crystal & space group & system & functional & remark & surface energy [J/m²] \\
\hline
CaPtGa$_{2}$ (001) & Cmcm & 3.5 Å film & GGA-PBEsol & - & 1.23 \\
PdCu$_{5}$Zn$_{6}$ (010) & Cmmm & 17.2 Å film & GGA-PBEsol & - & 1.56 \\
roterbärite (CuPdBiSe$_{3}$) & - & (001) face, 6.7 Å film & GGA-PBEsol & - & 0.29 \\
TiPdSi (10-10) & P-62m & 3.7 Å film & MS-B86bl & doubtful: it includes the strain energy of another functional's geometry & 2.10 \\
Mg$_{2}$Ir$_{3}$Zn$_{6}$ (001) & C2/m & 9.5 Å film & optB86b-vdW & doubtful: it includes the strain energy of another functional's geometry & 1.63 \\
PdNiAuIn$_{2}$ (11-20) & P3m1 & 6.5 Å film & MACE-MPA-0 (machine-learned potential) & - & 0.85 \\
Ti2Au2C & R-3m & (10-11) surface, 10.5 Å film & r2SCAN+SOC & doubtful: it includes the strain energy of another functional's geometry & 1.65 \\
V$_{3}$Rh$_{7}$ (110) & C2/m & 14.5 Å film & HSEsol & doubtful: it includes the strain energy of another functional's geometry & 3.01 \\